First-principles data

Crystal  Space group  Functional  Result
Si2CO6  C222  DFT (PBE)  mass per unit volume 2.562 g cm⁻³; average nearest-neighbour interatomic distance 1.489 angstrom; a-axis length 4.927 angstrom; b-axis lattice constant 8.174 angstrom; lattice parameter c 5.284 angstrom; average distance from the C site to its 4 nearest neighbors 1.385 angstrom
PbWSe4  I41/a  DFT (PBEsol)  mass per unit volume 7.018 g cm⁻³; average nearest-neighbour interatomic distance 2.443 angstrom; a-axis length 6.364 angstrom; lattice parameter c 16.52 angstrom; Se-site bond distance averaged over the first neighbor shell 2.324 angstrom
CuSn₃ intermetallic  Pm3̄m, cubic  DFT (PBEsol)  mass per unit volume 7.723 g cm⁻³; average nearest-neighbour interatomic distance 3.172 angstrom; a-axis length 4.485 angstrom; minimum nearest-neighbour distance for Sn 3.172 angstrom
PbZrO2I2  P4mm  PBE+D3(BJ)  mass per unit volume 6.967 g cm⁻³; average nearest-neighbour interatomic distance 2.576 angstrom; a-axis length 3.839 angstrom; lattice parameter c 9.449 angstrom; average distance from the Pb site to its 4 nearest neighbors 2.550 angstrom